Computed values

Task: estimate the r²SCAN+U result for BaBi3Fe3TiO12 [R3].
Answer: Fe-projected spin moment magnitude from a calculation with spin-orbit coupling 3.92 Bohr magnetons

Task: estimate the r²SCAN+rVV10 result for C7H8N2O4 [P-1].
Answer: ratio of bulk modulus to shear modulus 2.35, longitudinal wave velocity 4.32 km s⁻¹, shear sound velocity 2.25 km s⁻¹, mean sound velocity vm 2.52 km s⁻¹, ΘD 356 K and minimum lattice thermal conductivity 1.1 W/(m·K)